When Pd₂SnTe (P6̄m2, #187) is calculated with r2SCAN meta-GGA, the resistivity times mean free path along worst axis is 18.9 ×10⁻¹⁶ Ω m².
We ran r2SCAN meta-GGA on Ir₅B₄ (P6₃/mmc, #194) and found that its colour CIELAB (L*) is 74, its colour CIELAB (a*) is 3, its colour CIELAB (b*) is -2 and its colour CIELAB (C*) is 4.